Simulation summary

compound	case	functional	remark	result
hydroxylated α-cristobalite SiO₂(101) with 4.9 single silanols per nm²	reaction O-Sb(NMe2)2* + H2O → O-Sb(NMe2)(OH)* + HNMe2 (co-reactant's ligand exchange; following O-H* + Sb(NMe2)3 → O-Sb(NMe2)2* + HNMe2; the grafted Sb is bonded to one O of the surface), in-plane supercell area 1.63 nm²	rev-vdW-DF2//r2SCAN+rVV10	r2SCAN+rVV10 missed its lab check on barriers; a higher saddle may lie on the way; the saddle covers only a later part of the step	activation barrier from the adsorbed state 0.33 eV; transition-state energy relative to the separated reactants -0.29 eV
a-Si₃N₄ (NH₂ areal density = 4.3 nm⁻², NH areal density = 4.3 nm⁻²)	etch step (*N)2(*NH)SiF + HCl(g) → (*N)2SiClF···*NH2 (HCl adding across the Si-N back bond (to *NH)), Si bound before reaction to one F (1.61 Å) and three N (1.70, 1.78 and 1.82 Å), 1.16 nm² in-plane cell	rev-vdW-DF2//r2SCAN+rVV10	r2SCAN+rVV10 missed its lab check on barriers; a barrierless path may exist; a higher saddle may lie on the way; a proton is already shared or passed in the adsorbed state; its edge-sharing tetrahedra may be unusually reactive; one patch of a glass that a learned potential made; one site of one small amorphous model; other bonds change too; the surface is metastable, as it has a lower form	energy barrier from the adsorbed reactants to the transition state 1.29 eV
chlorine-covered germanium (110) surface	reaction Ge2H6(g) + Cl* → GeH3* + GeH3Cl(g) (exchange with a surface group; the two bonds swap partners) at a surface Ge atom, in-plane supercell area 1.36 nm²	HSE06-D3(BJ)//r2SCAN+rVV10	not checked against measurements; a higher saddle may lie on the way; includes the strain of a crowded layer; other bonds change too; the products lie above the transition state; the saddle covers only a later part of the step	activation barrier from the adsorbed state 0.59 eV; transition-state energy relative to the separated reactants 0.27 eV; overall activation energy, largest rise from any state to a later one, with desorption included 0.59 eV